Simulation summary

B replacing Si at the (114)[1-10] STGB in C11b WSi₂ (Si-site substitution, d = 2.6 Å from the GB plane, GB area per solute 0.82 nm²) was studied in r²SCAN (remark: not checked against measurements), where its energy change on moving the solute from a substitutional site in bulk WSi₂ to the segregation site equals -0.27 eV.